Calculated properties

r2SCAN+rVV10//rev-vdW-DF2 predicts that Ni(CO)4 on the Al/Ni-terminated (110) surface of NiAl at an initial CO coverage of 4.3 nm⁻² (0.94 nm² cell) (remark: the same calculation in rev-vdW-DF2 missed its lab check on clean surfaces; an adsorbed state may be short-lived; it may split as it lands) has an adsorption energy (negative if bound) of -1.84 eV and a change in adsorption energy from the clean surface (positive if weaker) of 0.29 eV.
r2SCAN+rVV10//rev-vdW-DF2 predicts that HCN adsorbed on Al/Co-terminated CoAl(110) precovered with 3.3 AlCl per nm² (0.91 nm² cell) (remark: the same calculation in rev-vdW-DF2 missed its lab check on clean surfaces; the slab's lower magnetic state isn't used) has an adsorption energy (negative if bound) of -2.99 eV and a change in adsorption energy from the clean surface (positive if weaker) of -0.33 eV.
rev-vdW-DF2 gives Si2Cl6/Si-terminated TaSi2(10-12) with an I precoverage of 5.2 nm⁻² (1.53 nm² cell) (remark: this method missed its lab check on clean surfaces) an adsorption energy (negative if bound) of -0.57 eV and a change in adsorption energy from the clean surface (positive if weaker) of -0.05 eV.
ωB97M-V//r2SCAN+rVV10 gives hexafluoroacetylacetone (enol) adsorbed on hydroxylated β-Ga2O3(010), with 5.8 terminal OH and 5.8 bridging OH per nm² (coverage 0.73 per nm², intact) (remark: not checked against measurements) an adsorption energy (negative if bound) of -1.28 eV.
rev-vdW-DF2//r2SCAN+rVV10 predicts that adsorbed CH4 on clean anatase-TiO2(001) (coverage 0.78 per nm², intact) (remark: the real surface's reconstruction is left out; the surface is metastable, as it has a lower form) has an adsorption energy (negative if bound) of -0.14 eV.
r2SCAN+rVV10//rev-vdW-DF2 gives NO adsorbed on the MeCp-precovered Rh(111) surface (1.9 MeCp/nm²) (1.57 nm² cell) (remark: the same calculation in rev-vdW-DF2 missed its lab check on clean surfaces; the slab's lower magnetic state isn't used) an adsorption energy (negative if bound) of -2.83 eV.
r2SCAN+rVV10 gives MeNH2 adsorbed on bare monoclinic HfO2(-111) (coverage 0.76 per nm², intact) an adsorption energy (negative if bound) of -1.61 eV.
rev-vdW-DF2//r2SCAN+rVV10 gives ZrCl4 on Ge(111) terminated by one H atom per surface Ge atom (coverage 0.80 per nm², intact) (remark: not checked against measurements) an adsorption energy (negative if bound) of -0.39 eV.
RPBE//rev-vdW-DF2 gives Si2Cl6 on Cp-covered CoSi(100) (mixed Co/Si termination, initially 1.9 Cp ligands per nm²) (1.56 nm² cell) (remark: the same calculation in rev-vdW-DF2 missed its lab check on clean surfaces) an adsorption energy (negative if bound) of 0.14 eV.
rev-vdW-DF2//r2SCAN+rVV10 gives SiHMe3 adsorbed on α-cristobalite SiO2(101) with 4.9 F per nm² (coverage 0.61 per nm², intact) (remark: not checked against measurements) an adsorption energy (negative if bound) of -0.35 eV.
RPBE-D3//r2SCAN+rVV10 predicts that H2O2 over fluorinated c-In2O3(111) (bixbyite, 3.4 F_br per nm²) (coverage 0.56 per nm², intact) (remark: not checked against measurements) has an adsorption energy (negative if bound) of -0.97 eV.
r2SCAN+rVV10//rev-vdW-DF2 predicts that MoH2Cp2 adsorbed on Mo(110) (remark: the same calculation in rev-vdW-DF2 missed its lab check; an adsorbate's ring lies on the surface, and has nearly left its metal; some starts fell apart, so it may be short-lived) has an adsorption energy (negative if bound) of -5.03 eV and a formation energy (against Mo(s), CH4(g) and H2(g)) of 8.15 eV.
r2SCAN+rVV10 predicts that EtSH adsorbed on bare α-Al2O3(1-102) (coverage 0.82 per nm², intact) (remark: not checked against measurements; at best metastable, as a reacted form is lower in r2SCAN+rVV10) has an adsorption energy (negative if bound) of -1.31 eV.
RPBE//rev-vdW-DF2 gives Co(acac)3 adsorbed on Si-terminated CoSi2(111) precovered with 5.4 Cl per nm² (1.49 nm² cell, acac: acetylacetonate) (remark: the same calculation in rev-vdW-DF2 missed its lab check on clean surfaces) an adsorption energy (negative if bound) of 2.11 eV and a change in adsorption energy from the clean surface (positive if weaker) of 0.58 eV.
r2SCAN+rVV10 gives C2H4 on θ-TaN(0001), clean Ta-terminated slab (coverage 1.12 per nm², intact) (remark: this method missed its lab check; the surface is metastable, as it has a lower form) an adsorption energy (negative if bound) of -2.92 eV.
r2SCAN+rVV10//rev-vdW-DF2 gives adsorbed HCOOH on Ru(0001) bearing 1.3 preadsorbed 1,5-cyclooctadiene (cod) molecules per nm² (1.59 nm² cell, cod: 1,5-cyclooctadiene) (remark: the same calculation in rev-vdW-DF2 missed its lab check on clean surfaces) an adsorption energy (negative if bound) of -0.89 eV.